1. cubic Ti-Cu compound Ti3Cu [Fm-3m, #225]: DFT (r2SCAN) electron spin polarization in an energy window around E_F -23.12 %
2. cubic Nb-Ru-Mn compound NbRu2Mn [Fm-3m, #225]: hybrid DFT (HSE06) electron spin polarization in an energy window around E_F 57.82 %, highest spin moment of any atom 4.185 μB